Relaxed structures from a DFT study of C on N's site next to C on N's site in Si2N2O (Cmc21)

They can include metastable forms and reference structures, such as a clean host or a free molecule. Learned potentials proposed many of the starting structures, and made any amorphous part.

A periodic cell (C2N62O32Si64, charge +2), relaxed in HSE06:
160
Lattice="-4.4433 -8.2584 -9.7141 4.4433 8.2584 -9.7141 13.33 2.7528 0" pbc="T T T"
N 1.924 -0.71 -17.766
N 6.385 2.065 -17.753
N 11.373 2.075 -17.744
O 8.874 1.138 -17.216
O 13.333 3.892 -17.237
Si 1.576 0.814 -17.007
Si 7.301 0.814 -17.014
Si 10.451 0.83 -16.991
Si 11.772 3.564 -16.959
N 2.541 -2.083 -15.353
N 6.927 0.613 -15.316
N 1.972 0.675 -15.337
N 10.841 0.681 -15.323
N 2.505 3.436 -15.32
N 6.41 3.396 -15.327
N 11.406 3.423 -15.294
O 0.023 -1.177 -14.858
O 8.919 -1.175 -14.911
Si 7.333 -0.963 -14.757
O 4.46 1.594 -14.758
O 8.891 4.35 -14.82
Si 1.588 -0.835 -14.6
Si 10.474 -0.829 -14.587
Si 2.878 1.928 -14.569
Si 6.042 1.884 -14.576
Si 11.789 1.905 -14.576
Si 7.32 4.67 -14.603
Si 10.463 4.668 -14.564
C 6.979 -1.679 -13.072
C 6.691 -3.055 -13.013
N 2.469 -3.41 -12.884
N 1.912 -0.665 -12.916
N 10.756 -0.683 -12.891
N 11.423 2.046 -12.904
N 2.497 2.098 -12.896
N 6.391 2.096 -12.9
N 6.924 4.831 -12.931
N 10.821 4.81 -12.894
N 15.29 7.633 -12.906
O -0.036 -4.32 -12.388
O 13.333 3.938 -12.412
O 8.877 6.639 -12.369
O 4.411 3.964 -12.261
O 4.344 -1.475 -12.24
Si 1.564 0.85 -12.154
O 8.905 1.315 -12.211
Si 5.96 3.631 -12.217
Si 11.776 3.573 -12.172
Si 7.306 6.329 -12.158
Si 10.457 6.332 -12.159
Si -1.602 -4.677 -12.144
Si 1.532 -4.663 -12.134
Si 2.757 -1.906 -12.111
Si 10.494 0.838 -12.121
Si 2.82 3.611 -12.13
Si 5.808 -1.827 -11.781
Si 7.453 1.634 -11.662
N 6.662 3.191 -10.624
N -1.968 -4.856 -10.474
N 1.912 -4.819 -10.464
N 10.862 0.645 -10.466
N 1.942 0.683 -10.479
N 2.444 3.45 -10.469
N 11.403 3.395 -10.512
N 6.876 6.098 -10.497
N 10.853 6.183 -10.499
N 11.371 8.958 -10.489
N 15.261 8.972 -10.477
N 6.917 -4.794 -10.433
N 2.448 -2.081 -10.446
N 6.902 0.642 -10.4
N 6.307 -2.061 -10.228
O -0.005 -6.669 -9.954
O 4.412 -3.907 -9.953
O 0.009 -1.156 -9.965
O 8.889 -1.157 -9.959
O 4.404 1.685 -9.959
O 8.931 4.334 -10.038
O 4.424 7.12 -9.975
O 13.325 7.14 -9.978
Si 10.507 4.655 -9.792
Si 11.757 7.451 -9.762
Si -1.572 -6.358 -9.713
Si 1.56 -6.337 -9.714
Si 2.83 -3.588 -9.7
Si 10.473 -0.854 -9.705
Si 1.562 -0.816 -9.698
Si 11.774 1.901 -9.731
Si 2.809 1.951 -9.712
Si 7.383 4.632 -9.75
Si 6.001 7.396 -9.724
Si 14.884 7.463 -9.714
Si 16.191 10.189 -9.699
Si 5.964 -3.633 -9.593
Si 7.355 -0.838 -9.617
Si 5.946 1.852 -9.615
N 11.396 2.048 -8.072
N 6.94 4.771 -8.095
N 10.849 4.787 -8.135
N 11.365 7.592 -8.102
N -1.949 -6.2 -8.043
N 6.36 -3.464 -7.951
N 2.491 -3.437 -8.027
N 1.958 -0.671 -8.038
N 6.975 -0.685 -7.965
N 10.825 -0.696 -8.034
N 2.49 2.086 -8.037
N 6.364 2.053 -7.993
N 15.278 7.59 -8.045
O 8.859 6.603 -7.677
O 13.344 3.9 -7.564
O -0.002 -4.367 -7.517
O 4.447 -1.596 -7.517
O 8.895 1.176 -7.538
O 4.45 3.91 -7.53
Si 10.435 6.31 -7.463
Si 11.777 3.563 -7.359
Si -1.574 -4.69 -7.282
Si 1.568 -4.688 -7.281
Si 2.871 -1.922 -7.286
Si 1.579 0.834 -7.282
Si 10.469 0.827 -7.293
Si 2.872 3.594 -7.286
Si 6.012 3.582 -7.262
Si 7.305 6.304 -7.332
Si 6.01 -1.926 -7.237
Si 7.342 0.831 -7.233
N 10.827 6.139 -5.838
N 11.385 3.412 -5.697
N 2.478 -2.079 -5.62
N 6.389 -2.069 -5.577
N 1.947 0.683 -5.611
N 6.963 0.695 -5.576
N 10.834 0.692 -5.617
N 2.522 3.44 -5.609
N 6.433 3.443 -5.606
O 8.894 -1.15 -5.089
O 4.455 1.617 -5.117
O -0.015 -1.136 -5.046
Si 10.517 4.689 -5.007
Si 1.567 -0.828 -4.858
Si 10.464 -0.818 -4.862
Si 2.882 1.924 -4.862
Si 11.741 1.946 -4.864
O 8.938 4.369 -4.92
Si 7.326 -0.828 -4.838
Si 6.02 1.936 -4.847
Si 7.337 4.687 -4.83
N 1.952 -0.682 -3.189
N 6.929 -0.671 -3.179
N 2.494 2.072 -3.192
N 6.365 2.096 -3.177
N 11.299 2.19 -3.197
O 8.863 1.173 -2.686
O 13.343 3.901 -2.627
Si 1.598 0.819 -2.425
Si 7.293 0.848 -2.439
Si 10.431 0.879 -2.434
Si 11.781 3.625 -2.368
N 1.976 0.637 -0.76

A periodic cell (C2N62O32Si64, net moment 2 μB), relaxed in HSE06:
160
Lattice="-4.4433 -8.2584 -9.7141 4.4433 8.2584 -9.7141 13.33 2.7528 0" pbc="T T T"
N 1.951 -0.673 -17.756
N 6.39 2.081 -17.773
N 11.387 2.058 -17.733
O 8.883 1.146 -17.254
O 13.329 3.898 -17.232
Si 1.574 0.832 -16.999
Si 7.306 0.834 -17.028
Si 10.45 0.82 -16.993
Si 11.759 3.574 -16.987
N 6.931 0.682 -15.361
N 2.493 -2.059 -15.33
N 1.955 0.685 -15.328
N 10.827 0.681 -15.321
N 2.496 3.428 -15.325
N 6.397 3.433 -15.332
N 11.377 3.434 -15.319
O 8.903 -1.168 -14.866
O -0.004 -1.146 -14.855
O 4.454 1.607 -14.796
O 8.883 4.363 -14.808
Si 1.56 -0.821 -14.581
Si 7.326 -0.843 -14.645
Si 10.464 -0.832 -14.577
Si 2.88 1.923 -14.567
Si 6.031 1.924 -14.572
Si 11.76 1.924 -14.577
Si 7.31 4.681 -14.571
Si 10.455 4.68 -14.571
C 6.305 -3.475 -12.872
N 2.504 -3.425 -12.903
N 1.892 -0.683 -12.9
C 6.964 -0.674 -12.882
N 10.82 -0.68 -12.899
N 2.502 2.061 -12.896
N 6.406 2.097 -12.896
N 11.424 2.066 -12.9
N 6.928 4.836 -12.9
N 10.832 4.823 -12.901
N 15.259 7.553 -12.893
O -0.002 -4.35 -12.382
O 4.432 3.906 -12.38
O 13.328 3.94 -12.366
O 8.887 6.654 -12.391
O 4.377 -1.494 -12.319
O 8.932 1.239 -12.336
Si 10.459 6.335 -12.152
Si -1.576 -4.674 -12.142
Si 1.574 -4.67 -12.147
Si 2.823 -1.909 -12.135
Si 1.563 0.833 -12.138
Si 10.488 0.838 -12.139
Si 7.364 0.909 -12.093
Si 2.863 3.57 -12.138
Si 6.004 3.599 -12.138
Si 11.762 3.585 -12.148
Si 7.316 6.339 -12.144
Si 5.921 -1.908 -12.048
N -1.957 -4.829 -10.473
N 1.952 -4.825 -10.479
N 2.463 -2.085 -10.466
N 1.958 0.673 -10.471
N 10.858 0.664 -10.472
N 2.49 3.423 -10.466
N 6.378 3.449 -10.464
N 11.368 3.421 -10.484
N 6.941 6.194 -10.471
N 10.835 6.181 -10.483
N 11.378 8.941 -10.482
N 15.282 8.925 -10.46
N 6.949 -4.846 -10.427
N 6.352 -2.049 -10.389
N 6.972 0.728 -10.421
O -0.003 -6.647 -9.963
O 4.444 -3.902 -9.954
O -0.001 -1.132 -9.954
O 8.878 -1.14 -9.955
O 8.877 4.36 -9.962
O 13.327 7.108 -9.968
O 4.448 1.606 -9.94
O 4.447 7.097 -9.942
Si -1.575 -6.333 -9.715
Si 1.57 -6.331 -9.728
Si 2.869 -3.584 -9.714
Si 6.018 -3.589 -9.686
Si 1.57 -0.828 -9.707
Si 7.31 -0.803 -9.689
Si 10.455 -0.833 -9.713
Si 2.873 1.918 -9.71
Si 6.014 1.946 -9.69
Si 11.756 1.92 -9.719
Si 7.309 4.686 -9.712
Si 10.453 4.669 -9.735
Si 6.017 7.432 -9.712
Si 11.756 7.43 -9.736
Si 14.898 7.419 -9.709
Si 16.205 10.161 -9.687
N 11.38 2.061 -8.053
N 10.839 4.815 -8.071
N 11.374 7.584 -8.07
N -1.949 -6.184 -8.043
N 2.496 -3.433 -8.042
N 6.388 -3.443 -8.016
N 1.952 -0.681 -8.039
N 6.945 -0.67 -8.015
N 10.828 -0.686 -8.04
N 2.493 2.069 -8.039
N 6.387 2.087 -8.02
N 6.928 4.833 -8.04
N 15.265 7.569 -8.035
O 8.883 6.648 -7.556
O -0.002 -4.357 -7.523
O 4.445 -1.607 -7.524
O 8.889 1.158 -7.516
O 4.434 3.909 -7.541
O 13.33 3.893 -7.534
Si -1.574 -4.678 -7.284
Si 1.572 -4.676 -7.289
Si 2.873 -1.925 -7.285
Si 6.018 -1.922 -7.278
Si 1.571 0.826 -7.284
Si 7.317 0.842 -7.272
Si 10.459 0.825 -7.283
Si 2.868 3.578 -7.286
Si 6.003 3.594 -7.279
Si 11.757 3.569 -7.306
Si 7.313 6.34 -7.289
Si 10.457 6.328 -7.335
N 10.843 6.171 -5.678
N 2.492 -2.071 -5.615
N 6.388 -2.067 -5.606
N 1.947 0.684 -5.613
N 6.943 0.693 -5.602
N 10.841 0.67 -5.611
N 2.511 3.434 -5.609
N 6.356 3.448 -5.604
N 11.365 3.411 -5.644
O 8.852 4.35 -5.181
O 0.002 -1.138 -5.102
O 8.884 -1.147 -5.106
O 4.442 1.589 -5.088
Si 1.573 -0.825 -4.859
Si 7.314 -0.823 -4.858
Si 10.457 -0.837 -4.856
Si 2.873 1.923 -4.856
Si 6.01 1.93 -4.854
Si 11.757 1.919 -4.857
Si 7.297 4.687 -4.869
Si 10.426 4.667 -4.931
N 1.955 -0.675 -3.188
N 6.94 -0.677 -3.187
N 11.414 2.021 -3.17
N 2.493 2.077 -3.185
N 6.397 2.081 -3.187
O 8.894 1.148 -2.665
O 13.335 3.893 -2.658
Si 1.581 0.829 -2.427
Si 7.318 0.833 -2.436
Si 10.462 0.804 -2.42
Si 11.78 3.519 -2.386
N 1.95 0.679 -0.755

A periodic cell (C2N62O32Si64, charge -1, net moment 1 μB), relaxed in HSE06:
160
Lattice="-4.4433 -8.2584 -9.7141 4.4433 8.2584 -9.7141 13.33 2.7528 0" pbc="T T T"
N 1.953 -0.673 -17.754
N 6.398 2.077 -17.772
N 11.389 2.059 -17.736
O 8.888 1.145 -17.267
O 13.328 3.898 -17.229
Si 1.573 0.832 -16.996
Si 7.313 0.825 -17.016
Si 10.452 0.821 -16.996
Si 11.753 3.577 -16.994
N 6.938 0.678 -15.362
N 2.496 -2.058 -15.33
N 1.958 0.686 -15.326
N 10.836 0.684 -15.327
N 2.496 3.427 -15.323
N 6.397 3.424 -15.325
N 11.379 3.434 -15.322
O 8.901 -1.146 -14.958
O 0.001 -1.14 -14.863
O 4.457 1.61 -14.795
O 8.883 4.368 -14.81
Si 1.565 -0.821 -14.578
Si 7.321 -0.85 -14.587
Si 10.438 -0.829 -14.59
Si 2.887 1.922 -14.565
Si 6.043 1.901 -14.556
Si 11.765 1.923 -14.58
Si 7.306 4.674 -14.569
Si 10.456 4.68 -14.575
N 2.483 -3.427 -12.906
C 6.32 -3.443 -12.868
N 1.885 -0.686 -12.896
C 7.015 -0.706 -12.869
N 10.797 -0.676 -12.907
N 2.503 2.062 -12.894
N 6.423 2.095 -12.891
N 11.437 2.062 -12.901
N 6.931 4.837 -12.898
N 10.835 4.822 -12.906
N 15.268 7.557 -12.892
O -0.017 -4.352 -12.385
O 4.442 3.902 -12.377
O 13.33 3.946 -12.358
O 8.892 6.652 -12.386
O 4.361 -1.518 -12.301
O 8.935 1.311 -12.32
Si 11.763 3.581 -12.15
Si 10.464 6.332 -12.155
Si -1.596 -4.666 -12.149
Si 1.559 -4.671 -12.149
Si 2.823 -1.916 -12.13
Si 5.949 -1.859 -12.087
Si 1.566 0.831 -12.137
Si 7.374 0.843 -12.12
Si 10.466 0.848 -12.143
Si 2.874 3.571 -12.138
Si 6.02 3.582 -12.142
Si 7.318 6.337 -12.144
N -1.962 -4.828 -10.474
N 1.938 -4.827 -10.479
N 2.444 -2.094 -10.461
N 1.961 0.672 -10.468
N 10.855 0.66 -10.475
N 2.494 3.424 -10.466
N 11.362 3.42 -10.488
N 6.378 3.453 -10.462
N 6.941 6.196 -10.471
N 10.844 6.18 -10.488
N 11.375 8.94 -10.486
N 15.286 8.93 -10.462
N 6.946 -4.834 -10.427
N 6.308 -2.033 -10.38
N 6.985 0.727 -10.423
O -0.004 -6.65 -9.955
O -0.007 -1.123 -9.951
O 8.878 4.371 -9.963
O 13.332 7.113 -9.971
O 4.429 -3.925 -9.938
O 8.876 -1.156 -9.922
O 4.453 1.611 -9.936
O 4.447 7.103 -9.939
Si -1.576 -6.33 -9.716
Si 1.57 -6.333 -9.723
Si 2.86 -3.59 -9.711
Si 6.003 -3.572 -9.701
Si 1.566 -0.829 -9.706
Si 7.298 -0.811 -9.706
Si 10.446 -0.833 -9.711
Si 2.88 1.918 -9.709
Si 6.029 1.939 -9.702
Si 11.747 1.918 -9.721
Si 7.307 4.687 -9.713
Si 10.455 4.672 -9.735
Si 6.018 7.434 -9.71
Si 11.758 7.432 -9.735
Si 14.904 7.424 -9.712
Si 16.203 10.175 -9.693
N 11.376 2.064 -8.054
N 10.841 4.817 -8.075
N 11.374 7.584 -8.077
N -1.954 -6.183 -8.043
N 2.486 -3.436 -8.037
N 6.381 -3.443 -8.021
N 1.949 -0.682 -8.037
N 6.942 -0.67 -8.018
N 10.837 -0.682 -8.038
N 2.493 2.069 -8.039
N 6.392 2.087 -8.024
N 6.929 4.835 -8.04
N 15.274 7.571 -8.04
O 8.887 6.647 -7.564
O 0 -4.368 -7.519
O 4.44 -1.608 -7.514
O 8.891 1.154 -7.509
O 4.437 3.905 -7.538
O 13.328 3.89 -7.533
Si -1.573 -4.678 -7.282
Si 1.575 -4.687 -7.279
Si 2.868 -1.93 -7.283
Si 6.017 -1.922 -7.286
Si 1.569 0.826 -7.284
Si 7.316 0.837 -7.279
Si 10.462 0.826 -7.281
Si 2.869 3.578 -7.283
Si 6.008 3.591 -7.282
Si 11.751 3.574 -7.302
Si 7.32 6.34 -7.288
Si 10.465 6.331 -7.324
N 10.851 6.171 -5.684
N 2.486 -2.075 -5.613
N 6.391 -2.067 -5.61
N 1.949 0.683 -5.613
N 6.942 0.693 -5.605
N 10.846 0.672 -5.609
N 2.513 3.438 -5.608
N 6.361 3.448 -5.606
N 11.359 3.413 -5.644
O 8.857 4.354 -5.178
O 0.001 -1.133 -5.095
O 8.887 -1.142 -5.101
O 4.441 1.592 -5.088
Si 1.573 -0.825 -4.856
Si 7.315 -0.822 -4.863
Si 10.462 -0.833 -4.854
Si 2.87 1.928 -4.856
Si 6.01 1.932 -4.858
Si 11.753 1.931 -4.852
Si 7.306 4.687 -4.866
Si 10.437 4.687 -4.91
N 1.967 -0.674 -3.189
N 6.939 -0.677 -3.191
N 11.408 2.033 -3.169
N 2.487 2.078 -3.186
N 6.391 2.08 -3.188
O 8.893 1.141 -2.667
O 13.339 3.865 -2.649
Si 1.58 0.826 -2.426
Si 7.316 0.834 -2.438
Si 10.466 0.813 -2.423
Si 11.765 3.552 -2.393
N 1.956 0.678 -0.754

A periodic cell (C2N62O32Si64, charge +2), relaxed in DD-r2SCAN (31.1% exact exchange):
160
Lattice="-4.4162 -8.2106 -9.6588 4.4162 8.2106 -9.6588 13.2486 2.7369 0" pbc="T T T"
N 1.91 -0.71 -17.663
N 6.344 2.051 -17.652
N 11.313 2.061 -17.642
O 8.825 1.134 -17.124
O 13.254 3.872 -17.143
Si 1.568 0.809 -16.911
Si 7.261 0.811 -16.92
Si 10.39 0.826 -16.895
Si 11.704 3.544 -16.863
N 2.535 -2.07 -15.264
N 6.896 0.612 -15.229
N 1.957 0.672 -15.249
N 10.772 0.678 -15.235
N 2.498 3.417 -15.232
N 6.369 3.377 -15.239
N 11.346 3.404 -15.205
O 0.027 -1.174 -14.778
O 8.871 -1.174 -14.838
Si 7.296 -0.956 -14.677
O 4.435 1.582 -14.68
O 8.84 4.322 -14.74
Si 1.581 -0.832 -14.518
Si 10.413 -0.827 -14.507
Si 2.865 1.915 -14.487
Si 6.007 1.87 -14.494
Si 11.721 1.892 -14.493
Si 7.279 4.641 -14.52
Si 10.402 4.639 -14.481
C 6.946 -1.66 -12.994
C 6.652 -3.031 -12.935
N 6.891 4.797 -12.857
N 2.46 -3.392 -12.809
N 1.896 -0.664 -12.842
N 10.686 -0.684 -12.818
N 11.36 2.03 -12.829
N 2.489 2.083 -12.822
N 6.349 2.078 -12.826
N 10.753 4.778 -12.819
N 15.196 7.588 -12.831
O -0.034 -4.293 -12.321
O 13.254 3.916 -12.345
O 8.825 6.6 -12.301
O 4.318 -1.464 -12.173
O 4.388 3.94 -12.195
Si -1.59 -4.651 -12.075
Si 1.524 -4.636 -12.065
Si 1.556 0.845 -12.086
Si 10.43 0.831 -12.054
O 8.852 1.308 -12.144
Si 2.807 3.59 -12.062
Si 5.927 3.607 -12.147
Si 11.708 3.551 -12.103
Si 7.266 6.29 -12.089
Si 10.395 6.295 -12.09
Si 2.744 -1.895 -12.043
Si 5.772 -1.823 -11.717
Si 7.408 1.618 -11.599
N 6.619 3.174 -10.562
N 11.341 3.376 -10.45
N -1.95 -4.827 -10.414
N 1.898 -4.79 -10.403
N 6.884 -4.763 -10.372
N 2.442 -2.068 -10.386
N 10.792 0.642 -10.406
N 1.928 0.68 -10.419
N 2.437 3.431 -10.409
N 6.841 6.062 -10.436
N 10.786 6.148 -10.438
N 11.31 8.907 -10.428
N 15.166 8.922 -10.416
N 6.866 0.638 -10.339
N 6.263 -2.047 -10.17
O 8.88 4.307 -9.985
O -0.001 -6.633 -9.902
O 4.388 -3.889 -9.899
O 0.011 -1.154 -9.913
O 8.835 -1.155 -9.906
O 4.38 1.673 -9.907
O 4.4 7.078 -9.923
O 13.247 7.097 -9.926
Si -1.558 -6.323 -9.658
Si 1.552 -6.301 -9.66
Si 10.409 -0.851 -9.65
Si 2.796 1.939 -9.658
Si 11.705 1.887 -9.676
Si 7.341 4.602 -9.694
Si 10.445 4.627 -9.735
Si 5.967 7.351 -9.67
Si 11.69 7.406 -9.707
Si 14.796 7.419 -9.659
Si 2.816 -3.569 -9.646
Si 1.555 -0.813 -9.643
Si 7.311 -0.837 -9.563
Si 5.913 1.84 -9.561
Si 16.096 10.13 -9.644
Si 5.93 -3.612 -9.538
N 10.78 4.758 -8.087
N 11.305 7.546 -8.055
N -1.928 -6.167 -7.997
N 2.484 -3.42 -7.98
N 1.943 -0.67 -7.991
N 10.756 -0.694 -7.987
N 11.335 2.034 -8.024
N 2.484 2.071 -7.991
N 6.907 4.74 -8.047
N 15.184 7.544 -7.998
N 6.319 -3.447 -7.904
N 6.941 -0.685 -7.918
N 6.324 2.038 -7.947
O 8.808 6.568 -7.638
O 0.001 -4.34 -7.479
O 4.423 -1.585 -7.477
O 8.844 1.171 -7.5
O 4.427 3.888 -7.491
O 13.265 3.88 -7.525
Si 10.373 6.275 -7.42
Si 10.407 0.822 -7.252
Si 11.709 3.544 -7.317
Si 7.265 6.267 -7.29
Si -1.561 -4.663 -7.242
Si 1.56 -4.661 -7.24
Si 2.857 -1.91 -7.245
Si 5.975 -1.914 -7.195
Si 1.572 0.829 -7.242
Si 7.301 0.826 -7.192
Si 2.86 3.573 -7.246
Si 5.979 3.56 -7.221
N 10.757 6.109 -5.802
N 11.325 3.397 -5.663
N 2.47 -2.066 -5.587
N 1.933 0.68 -5.579
N 10.765 0.69 -5.584
N 2.518 3.422 -5.576
N 6.393 3.424 -5.573
N 6.348 -2.056 -5.543
N 6.93 0.692 -5.543
O 8.844 -1.147 -5.062
O 4.432 1.603 -5.093
O -0.012 -1.132 -5.019
Si 10.456 4.664 -4.978
O 8.888 4.341 -4.893
Si 1.559 -0.825 -4.831
Si 7.285 -0.825 -4.81
Si 10.403 -0.813 -4.834
Si 2.87 1.911 -4.836
Si 5.987 1.923 -4.82
Si 11.672 1.936 -4.837
Si 7.298 4.658 -4.802
N 1.939 -0.683 -3.17
N 6.894 -0.67 -3.16
N 2.489 2.056 -3.173
N 6.323 2.081 -3.158
N 11.236 2.178 -3.177
O 8.811 1.166 -2.675
O 13.268 3.876 -2.616
Si 1.594 0.812 -2.412
Si 7.252 0.842 -2.425
Si 10.369 0.875 -2.42
Si 11.716 3.605 -2.354
N 1.964 0.633 -0.755

A periodic cell (C2N62O32Si64, net moment 2 μB), relaxed in DD-r2SCAN (31.1% exact exchange):
160
Lattice="-4.4162 -8.2106 -9.6588 4.4162 8.2106 -9.6588 13.2486 2.7369 0" pbc="T T T"
N 1.935 -0.672 -17.653
N 6.346 2.066 -17.669
N 11.325 2.043 -17.629
O 8.83 1.142 -17.158
O 13.25 3.877 -17.136
Si 1.565 0.827 -16.901
Si 7.264 0.828 -16.93
Si 10.386 0.816 -16.896
Si 11.69 3.553 -16.889
N 6.895 0.678 -15.271
N 2.484 -2.045 -15.24
N 1.939 0.682 -15.238
N 10.757 0.679 -15.231
N 2.488 3.409 -15.235
N 6.354 3.414 -15.241
N 11.315 3.415 -15.228
O 8.852 -1.165 -14.79
O -0.003 -1.143 -14.775
O 4.429 1.594 -14.715
O 8.83 4.333 -14.726
Si 7.286 -0.841 -14.563
Si 1.551 -0.817 -14.497
Si 10.401 -0.828 -14.494
Si 2.865 1.909 -14.483
Si 5.995 1.91 -14.488
Si 11.691 1.911 -14.494
Si 7.268 4.652 -14.487
Si 10.392 4.652 -14.487
C 6.255 -3.46 -12.795
N 2.498 -3.407 -12.827
N 1.875 -0.682 -12.824
C 6.936 -0.677 -12.805
N 10.748 -0.679 -12.824
N 2.494 2.046 -12.819
N 6.363 2.08 -12.819
N 11.363 2.051 -12.824
N 6.892 4.804 -12.824
N 10.761 4.792 -12.825
N 15.162 7.506 -12.817
O 0 -4.322 -12.316
O 4.351 -1.477 -12.251
O 8.881 1.24 -12.267
O 4.407 3.884 -12.313
O 13.248 3.921 -12.297
O 8.834 6.617 -12.323
Si -1.564 -4.646 -12.073
Si 1.565 -4.643 -12.077
Si 2.808 -1.896 -12.065
Si 1.554 0.828 -12.068
Si 10.426 0.834 -12.069
Si 2.849 3.548 -12.068
Si 5.968 3.577 -12.068
Si 11.693 3.564 -12.078
Si 7.273 6.303 -12.074
Si 10.395 6.298 -12.082
Si 5.883 -1.895 -11.976
Si 7.324 0.905 -12.023
N -1.938 -4.8 -10.411
N 1.935 -4.795 -10.416
N 6.914 -4.816 -10.365
N 2.456 -2.071 -10.404
N 1.942 0.671 -10.408
N 6.937 0.725 -10.359
N 10.788 0.662 -10.41
N 2.483 3.404 -10.403
N 6.335 3.43 -10.402
N 11.305 3.402 -10.421
N 10.764 6.147 -10.421
N 6.906 6.159 -10.409
N 11.315 8.89 -10.42
N 15.185 8.875 -10.397
N 6.308 -2.035 -10.326
O -0.002 -6.613 -9.91
O 4.419 -3.883 -9.9
O 0.001 -1.129 -9.9
O 8.825 -1.137 -9.902
O 4.423 1.593 -9.886
O 8.824 4.331 -9.908
O 4.421 7.052 -9.888
O 13.247 7.062 -9.914
Si -1.563 -6.298 -9.659
Si 1.561 -6.296 -9.671
Si 2.854 -3.565 -9.658
Si 1.561 -0.824 -9.651
Si 10.391 -0.829 -9.657
Si 2.859 1.905 -9.653
Si 11.687 1.907 -9.663
Si 10.39 4.64 -9.679
Si 7.266 4.658 -9.656
Si 5.981 7.387 -9.656
Si 11.686 7.385 -9.679
Si 14.807 7.374 -9.653
Si 5.982 -3.57 -9.629
Si 7.268 -0.8 -9.632
Si 5.978 1.933 -9.634
Si 16.108 10.1 -9.63
N -1.93 -6.151 -7.995
N 2.487 -3.416 -7.993
N 6.345 -3.426 -7.967
N 1.936 -0.68 -7.99
N 6.91 -0.669 -7.966
N 10.757 -0.685 -7.991
N 11.318 2.046 -8.004
N 2.485 2.054 -7.99
N 6.344 2.072 -7.971
N 6.893 4.802 -7.992
N 10.768 4.783 -8.022
N 11.312 7.537 -8.022
N 15.167 7.522 -7.987
O 0 -4.33 -7.483
O 4.42 -1.596 -7.483
O 8.836 1.153 -7.476
O 4.408 3.889 -7.502
O 13.25 3.872 -7.494
O 8.83 6.612 -7.516
Si 11.687 3.548 -7.264
Si 10.394 6.291 -7.292
Si -1.562 -4.651 -7.241
Si 1.563 -4.649 -7.246
Si 2.858 -1.914 -7.243
Si 5.982 -1.911 -7.235
Si 1.562 0.822 -7.242
Si 7.275 0.837 -7.229
Si 10.396 0.82 -7.241
Si 2.853 3.557 -7.243
Si 5.966 3.574 -7.237
Si 7.271 6.303 -7.247
N 2.484 -2.058 -5.58
N 6.345 -2.054 -5.571
N 1.931 0.682 -5.578
N 6.908 0.691 -5.567
N 10.771 0.667 -5.577
N 2.505 3.416 -5.575
N 6.311 3.43 -5.569
N 11.303 3.392 -5.609
N 10.773 6.136 -5.643
O 8.797 4.321 -5.16
O 0.003 -1.135 -5.078
O 8.831 -1.144 -5.079
O 4.417 1.576 -5.061
Si 10.361 4.637 -4.905
Si 1.564 -0.822 -4.83
Si 7.272 -0.82 -4.829
Si 10.393 -0.834 -4.827
Si 2.858 1.91 -4.828
Si 5.974 1.918 -4.826
Si 11.688 1.906 -4.829
Si 7.254 4.659 -4.842
N 1.937 -0.674 -3.167
N 6.904 -0.676 -3.166
N 2.485 2.063 -3.164
N 6.354 2.067 -3.166
N 11.353 2.005 -3.149
O 8.841 1.144 -2.653
O 13.254 3.875 -2.647
Si 1.571 0.825 -2.413
Si 7.276 0.829 -2.421
Si 10.399 0.799 -2.405
Si 11.71 3.497 -2.371
N 1.933 0.677 -0.749
